{"formula": "Ge1 O8 Si2 Sn1", "sg": "Immm, #71", "xc": "PBEsol", "remark": "doubtful: it includes the strain energy of another functional's geometry", "energy of mixing from GeSi3O8 and GeSn3O8 in the Immm structure [meV/atom]": 75.63}